Computed values

Crystal  Space group  System  Functional  Remark  Result
an extra Br atom in amorphous Ta36Si14N50  -  mean over cells, no tunneling  RPBE + harmonic transition-state theory on rescaled r²SCAN geometries and vibrations  not checked against measurements; a most stable site has a host atom moved to another place, and a lower one may have been missed; one hop may have a higher saddle; an unconverged hop may be higher; mostly host atoms move at a saddle, so the prefactor is poor; leaves out a cell with no converged saddle; for H in metallic glasses such barriers are mostly above the measured ones; a learned potential made the glass; may be off by several orders of magnitude  base-10 logarithm of the diffusivity in m²/s at 25 °C -78.7; base-10 logarithm of the diffusivity in m²/s at 100 °C -64.4; base-10 logarithm of the diffusivity in m²/s at 400 °C -39.0
tetragonal TiAl3  I4/mmm  S interstitial migration, highest-D direction, (001) in-plane  PBEsol + harmonic transition-state theory on rescaled r²SCAN geometries and vibrations  not checked against measurements; one saddle of the network is mostly a move of host atoms, with an assumed prefactor; most of the impurity would be trapped at vacancies, so a measured diffusivity would be lower  log10 diffusivity (m²/s, T = 100 °C) -16.4; log10 diffusivity (m²/s, T = 400 °C) -12.0; log10 diffusivity (m²/s, T = 800 °C) -9.9; effective activation energy of diffusivity, −kB d(ln D)/d(1/T), at 400 °C 0.74 eV; log10 of the diffusion pre-exponential factor D0 (m²/s) at 400 °C -6.5
orthorhombic Mo2C  Pbcn  N interstitial migration, kick-out configuration with N in place of C at the energy minimum, transport along the fastest axis [001]  r²SCAN + harmonic transition-state theory  not checked against measurements; the lowest interstitial has a host atom off its site, which may take a high barrier to reach; in the undisturbed crystal it would dissolve less, bind to vacancies more strongly and perhaps move faster; one saddle of the network is mostly a move of host atoms, with an assumed prefactor; most of the impurity would be trapped at vacancies, so a measured diffusivity would be lower; reaching this path from the most stable site may cost more  log10 diffusivity (m²/s, T = 100 °C) -26.9; log10 diffusivity (m²/s, T = 400 °C) -17.8; log10 diffusivity (m²/s, T = 800 °C) -13.6; effective activation energy of diffusivity, −kB d(ln D)/d(1/T), at 400 °C 1.51 eV; log10 of the diffusion pre-exponential factor D0 (m²/s) at 400 °C -6.5
TaB2  P6/mmm  F migration by the interstitial mechanism, in the slowest direction, along [001]  r²SCAN+rVV10 + harmonic transition-state theory on rescaled r²SCAN geometries and vibrations  not checked against measurements; the real crystal is probably full of vacancies, unlike this ideal one; most of the impurity would be trapped at vacancies, so a measured diffusivity would be lower  log10 diffusivity (m²/s, T = 100 °C) -21.3; log10 diffusivity (m²/s, T = 400 °C) -14.4; log10 diffusivity (m²/s, T = 800 °C) -11.1; effective activation energy of diffusivity, −kB d(ln D)/d(1/T), at 400 °C 1.15 eV; log10 of the diffusion pre-exponential factor D0 (m²/s) at 400 °C -5.7
orthorhombic TiSi  Pnma  Ar interstitial migration, along [010], the fastest diffusion direction  r²SCAN+rVV10 + harmonic transition-state theory on rescaled r²SCAN geometries and vibrations  not checked against measurements; the small cell strains the interstitial, raising its energy; the small cell strains the saddle, raising its energy; the barrier for three-dimensional diffusion is at rougher settings; one hop wasn't confirmed by a DFT saddle, so a barrier may be higher; most of the impurity would be trapped at vacancies, so a measured diffusivity would be lower  log10 diffusivity (m²/s, T = 100 °C) -24.9; log10 diffusivity (m²/s, T = 400 °C) -16.6; log10 diffusivity (m²/s, T = 800 °C) -12.8; effective activation energy of diffusivity, −kB d(ln D)/d(1/T), at 400 °C 1.38 eV; log10 of the diffusion pre-exponential factor D0 (m²/s) at 400 °C -6.3
hexagonal Ru  P63/mmc  S interstitial migration, highest-D direction, (001) in-plane  PBEsol + harmonic transition-state theory on rescaled r²SCAN geometries and vibrations  not checked against measurements; the small cell strains the interstitial, raising its energy; the small cell strains the saddle, raising its energy; most of the impurity would be trapped at vacancies, so a measured diffusivity would be lower  log10 diffusivity (m²/s, T = 100 °C) -19.3; log10 diffusivity (m²/s, T = 400 °C) -13.5; log10 diffusivity (m²/s, T = 800 °C) -10.7; effective activation energy of diffusivity, −kB d(ln D)/d(1/T), at 400 °C 0.97 eV; log10 of the diffusion pre-exponential factor D0 (m²/s) at 400 °C -6.2
one boron atom introduced into the amorphous Al60Ti40 structure  -  averaged over structural models, excluding tunneling  PBEsol + harmonic transition-state theory on rescaled r²SCAN geometries and vibrations  not checked against measurements; a site's energy may be too low, if the glass itself settled; a most stable site has a host atom moved to another place, and a lower one may have been missed; a learned potential made the glass; may be off by several orders of magnitude  base-10 logarithm of the diffusivity in m²/s at 25 °C -42.0; base-10 logarithm of the diffusivity in m²/s at 100 °C -34.8; base-10 logarithm of the diffusivity in m²/s at 400 °C -22.2
hexagonal Pd2Si  P-62m  C interstitial migration, along the slowest direction, in the (001) plane  r²SCAN+rVV10 + harmonic transition-state theory on rescaled r²SCAN geometries and vibrations  not checked against measurements; one saddle of the network is mostly a move of host atoms, with an assumed prefactor; one hop wasn't confirmed by a DFT saddle, so a barrier may be higher  log10 diffusivity (m²/s, T = 100 °C) -26.7; log10 diffusivity (m²/s, T = 400 °C) -17.8; log10 diffusivity (m²/s, T = 800 °C) -13.7; effective activation energy of diffusivity, −kB d(ln D)/d(1/T), at 400 °C 1.48 eV; log10 of the diffusion pre-exponential factor D0 (m²/s) at 400 °C -6.7
one carbon atom introduced into the amorphous Ti35Al15N50 structure  -  averaged over structural models, excluding tunneling  RPBE + harmonic transition-state theory on rescaled r²SCAN geometries and vibrations  not checked against measurements; the glass itself settled at a saddle, which makes this unsure; a most stable site has a host atom moved to another place, and a lower one may have been missed; mostly host atoms move at a saddle, so the prefactor is poor; a site's energy may be too low, if the glass itself settled; an unconverged hop may be higher; the glass itself settled at a site, which makes this unsure; for H in metallic glasses such barriers are mostly above the measured ones; a learned potential made the glass; may be off by several orders of magnitude  base-10 logarithm of the diffusivity in m²/s at 25 °C -59.1; base-10 logarithm of the diffusivity in m²/s at 100 °C -48.5; base-10 logarithm of the diffusivity in m²/s at 400 °C -29.9
TaN  P-62m  He migration by the interstitial mechanism, in the fastest direction, along [001]  RPBE + harmonic transition-state theory on rescaled r²SCAN geometries and vibrations  not checked against measurements; most of the impurity would be trapped at vacancies, so a measured diffusivity would be lower  log10 diffusivity (m²/s, T = 100 °C) -8.6; log10 diffusivity (m²/s, T = 400 °C) -7.8; log10 diffusivity (m²/s, T = 800 °C) -7.4; effective activation energy of diffusivity, −kB d(ln D)/d(1/T), at 400 °C 0.12 eV; log10 of the diffusion pre-exponential factor D0 (m²/s) at 400 °C -6.8
one oxygen atom introduced into the amorphous Ta4N5 structure  -  averaged over structural models, excluding tunneling  RPBE + harmonic transition-state theory on rescaled r²SCAN geometries and vibrations  not checked against measurements; a most stable site has a host atom moved to another place, and a lower one may have been missed; a lower path may have been missed; for H in metallic glasses such barriers are mostly above the measured ones; a learned potential made the glass; may be off by several orders of magnitude  base-10 logarithm of the diffusivity in m²/s at 25 °C -61.6; base-10 logarithm of the diffusivity in m²/s at 100 °C -50.5; base-10 logarithm of the diffusivity in m²/s at 400 °C -31.0
orthorhombic IrSi  Pnma  Br interstitial migration, kick-out configuration with Br in place of Si at the energy minimum, transport along the fastest axis [010]  r²SCAN + harmonic transition-state theory  not checked against measurements; the lowest interstitial has a host atom off its site, which may take a high barrier to reach; the small cell strains the interstitial, raising its energy; the small cell strains the saddle, raising its energy; most of the impurity would be trapped at vacancies, so a measured diffusivity would be lower  log10 diffusivity (m²/s, T = 100 °C) -27.8; log10 diffusivity (m²/s, T = 400 °C) -18.7; log10 diffusivity (m²/s, T = 800 °C) -14.5; effective activation energy of diffusivity, −kB d(ln D)/d(1/T), at 400 °C 1.51 eV; log10 of the diffusion pre-exponential factor D0 (m²/s) at 400 °C -7.4
MoN  Pnma  O migration by the interstitial mechanism, at rest O takes a site of N and pushes that atom out, in the slowest direction, along [100]  r²SCAN+rVV10 + harmonic transition-state theory on rescaled r²SCAN geometries and vibrations  not checked against measurements; the lowest interstitial has a host atom off its site, which may take a high barrier to reach; in the undisturbed crystal it would dissolve less, bind to vacancies much more strongly and perhaps move faster; the small cell strains the saddle, raising its energy; one saddle of the network is mostly a move of host atoms, with an assumed prefactor; one hop wasn't confirmed by a DFT saddle, so a barrier may be higher; a lower path may have been missed; most of the impurity would be trapped at vacancies, so a measured diffusivity would be lower; reaching this path from the most stable site may cost more  log10 diffusivity (m²/s, T = 100 °C) -49.9; log10 diffusivity (m²/s, T = 400 °C) -30.8; log10 diffusivity (m²/s, T = 800 °C) -21.9; effective activation energy of diffusivity, −kB d(ln D)/d(1/T), at 400 °C 3.18 eV; log10 of the diffusion pre-exponential factor D0 (m²/s) at 400 °C -7.0
one chlorine atom introduced into the amorphous W64B20N16 structure  -  averaged over structural models, excluding tunneling  RPBE + harmonic transition-state theory on rescaled r²SCAN geometries and vibrations  not checked against measurements; a most stable site has a host atom moved to another place, and a lower one may have been missed; an unconverged hop may be higher; mostly host atoms move at a saddle, so the prefactor is poor; leaves out a cell with no converged saddle; for H in metallic glasses such barriers are mostly above the measured ones; a learned potential made the glass; may be off by several orders of magnitude  base-10 logarithm of the diffusivity in m²/s at 25 °C -80.4; base-10 logarithm of the diffusivity in m²/s at 100 °C -65.7; base-10 logarithm of the diffusivity in m²/s at 400 °C -39.6
orthorhombic RhSi  Pnma  I interstitial migration, kick-out configuration with I in place of Si at the energy minimum, transport along the fastest axis [010]  PBEsol + harmonic transition-state theory on rescaled r²SCAN geometries and vibrations  not checked against measurements; the lowest interstitial has a host atom off its site, which may take a high barrier to reach; the small cell strains the interstitial, raising its energy; the small cell strains the saddle, raising its energy; one saddle of the network is mostly a move of host atoms, with an assumed prefactor; a lower path may have been missed; most of the impurity would be trapped at vacancies, so a measured diffusivity would be lower  log10 diffusivity (m²/s, T = 100 °C) -42.6; log10 diffusivity (m²/s, T = 400 °C) -26.7; log10 diffusivity (m²/s, T = 800 °C) -19.2; effective activation energy of diffusivity, −kB d(ln D)/d(1/T), at 400 °C 2.66 eV; log10 of the diffusion pre-exponential factor D0 (m²/s) at 400 °C -6.7
RuTi  Pm-3m  F migration by the interstitial mechanism  r²SCAN+rVV10 + harmonic transition-state theory on rescaled r²SCAN geometries and vibrations  not checked against measurements; most of the impurity would be trapped at vacancies, so a measured diffusivity would be lower  log10 diffusivity (m²/s, T = 100 °C) -16.5; log10 diffusivity (m²/s, T = 400 °C) -12.5; log10 diffusivity (m²/s, T = 800 °C) -10.6; effective activation energy of diffusivity, −kB d(ln D)/d(1/T), at 400 °C 0.67 eV; log10 of the diffusion pre-exponential factor D0 (m²/s) at 400 °C -7.5
one boron atom introduced into the amorphous WSi2 structure  -  averaged over structural models, excluding tunneling  PBEsol + harmonic transition-state theory on rescaled r²SCAN geometries and vibrations  not checked against measurements; a site's energy may be too low, if the glass itself settled; the glass itself settled at a site, which makes this unsure; a most stable site has a host atom moved to another place, and a lower one may have been missed; for H in metallic glasses such barriers are mostly above the measured ones; a learned potential made the glass; may be off by several orders of magnitude  base-10 logarithm of the diffusivity in m²/s at 25 °C -38.3; base-10 logarithm of the diffusivity in m²/s at 100 °C -32.0; base-10 logarithm of the diffusivity in m²/s at 400 °C -20.7
cubic PtAl2  Fm-3m  B interstitial migration, at the energy minimum B displaces one Pt atom and sits on its lattice site  RPBE + harmonic transition-state theory on rescaled r²SCAN geometries and vibrations  not checked against measurements; the lowest interstitial has a host atom off its site, which may take a high barrier to reach; in the undisturbed crystal it would dissolve less, bind to vacancies much more strongly and perhaps move faster; reaching this path from the most stable site may cost more  log10 diffusivity (m²/s, T = 100 °C) -22.5; log10 diffusivity (m²/s, T = 400 °C) -15.3; log10 diffusivity (m²/s, T = 800 °C) -12.1; effective activation energy of diffusivity, −kB d(ln D)/d(1/T), at 400 °C 1.18 eV; log10 of the diffusion pre-exponential factor D0 (m²/s) at 400 °C -6.5
cubic W  Pm-3n  He interstitial migration  r²SCAN + harmonic transition-state theory  not checked against measurements; rough, as the barrier is comparable to kT; most of the impurity would be trapped at vacancies, so a measured diffusivity would be lower  log10 diffusivity (m²/s, T = 100 °C) -8.4; log10 diffusivity (m²/s, T = 400 °C) -7.8; log10 diffusivity (m²/s, T = 800 °C) -7.6; effective activation energy of diffusivity, −kB d(ln D)/d(1/T), at 400 °C 0.09 eV; log10 of the diffusion pre-exponential factor D0 (m²/s) at 400 °C -7.1
tetragonal TiAl  P4/mmm  Br interstitial migration, along the slowest direction, in the (001) plane  r²SCAN + harmonic transition-state theory  not checked against measurements; run without spin, though r2SCAN would give the crystal moments; most of the impurity would be trapped at vacancies, so a measured diffusivity would be lower  log10 diffusivity (m²/s, T = 100 °C) -29.4; log10 diffusivity (m²/s, T = 400 °C) -19.0; log10 diffusivity (m²/s, T = 800 °C) -14.1; effective activation energy of diffusivity, −kB d(ln D)/d(1/T), at 400 °C 1.74 eV; log10 of the diffusion pre-exponential factor D0 (m²/s) at 400 °C -5.9
Zr  P63/mmc  F migration by the interstitial mechanism, in the slowest direction, nearly isotropic  RPBE + harmonic transition-state theory on rescaled r²SCAN geometries and vibrations  not checked against measurements  log10 diffusivity (m²/s, T = 100 °C) -20.8; log10 diffusivity (m²/s, T = 400 °C) -14.3; log10 diffusivity (m²/s, T = 800 °C) -11.4; effective activation energy of diffusivity, −kB d(ln D)/d(1/T), at 400 °C 1.07 eV; log10 of the diffusion pre-exponential factor D0 (m²/s) at 400 °C -6.4